Calculated properties

Within r²SCAN, Ba₂AuGe₃ (P6̄m2, hexagonal) is found to have an enthalpy of formation of -0.63 eV per atom.